Computed values

Within rev-vdW-DF2, AgGaCl4 [P-1] is found to have a mean electron mass of 0.43 m_e.
Ge3Sn8C [P3m1] was studied in r2SCAN, where its volume equals 28.8 Å³/atom.